rhombohedral In$_{5}$Ga$_{3}$As$_{8}$ (#146) / r2SCAN / unit-cell edge length a 10.33 Å / c lattice constant 12.56 Å
monoclinic Sn$_{4}$Ge$_{4}$S$_{3}$Se$_{5}$ (#6), P substitutional on S (P$_{\mathrm{S}}$) (site 2 of 3), site fraction 1/6 / r2SCAN+rVV10 / unit-cell edge length a 9.107 Å / lattice parameter b 3.862 Å / c lattice constant 11.01 Å / doped-site bond distance d$_{avg}$, averaged over the 3 nearest neighbours 2.494 Å / relative change in volume per atom -1.127 %